Computed values

[PBEsol ΔSCF on r²SCAN+rVV10 geometries] F/Si(100)-(2×1) (1 ML, one F per dimer atom), C atom (in CH3; bonded to 3 H, and to Si of the surface) of reacted GaMe3 (split into C2H6Ga (on Si) and CH3 (on Si)), at a coverage of 0.85/nm² (remark: its lab check passed, but had no case like this; other products may be lower): C 1s XPS peak position on a binding-energy scale zeroed at the adsorbate-free surface's vacuum level and calibrated with one measured line = 289.63 eV
[PBEsol ΔSCF on r²SCAN+rVV10 geometries] (2×2)-O_hcp/Ru(0001) at θ_O = 0.25, C atom (in C3H9Si; bonded to 3 H and Si; one of 3 alike) of reacted SiHMe3 (split into C3H9Si (on O) and H (on Ru)), at a coverage of 0.99/nm² (remark: its lab check passed, but had no case like this; other products may be lower; the hole is probably overscreened in this small cell): Fermi-referenced C 1s XPS binding energy calibrated to a single measured peak = 284.10 eV